The Vac_O–Vac_O center in m-ZrO2 (charge +1, spin 1/2, on the O site with 4 Zr at a mean 2.21 Å and the O site with 3 Zr at a mean 2.09 Å, about C1 symmetry, nucleus: Zr with 7 O at 2.05 to 2.28 Å, 6.3 Å from the atom with the most spin) was studied in r2SCAN on HSE06 geometries, where its net spin within the atom's Voronoi cell equals 0.004 electrons.
Within r2SCAN meta-GGA, a Zn atom (bonded to 3 O and 1 H; to 4 O without the defect; 1.78 Å from the defect) at an O vacancy holding two H (charge 0; as two H on metals; the missing O was bonded to 1 In, 1 Ga and 2 Zn; nearest metals Ga at 1.8 Å, Zn at 1.8 Å, Zn at 2.5 Å, In at 2.9 Å and Zn at 3.5 Å) in amorphous InGaZnO_x (In/Ga/Zn molar ratio 1/3/6) (remark: not checked against measurements; a learned potential made the glass; includes a lasting rearrangement of the glass; with the core hole its sign may differ) is found to have an initial-state zinc 1s core-electron binding energy minus its mean value in the film without defects of 0.85 eV and an initial-state contribution to the Zn 1s binding energy shift, referenced to the same atom with no defect present of 0.62 eV.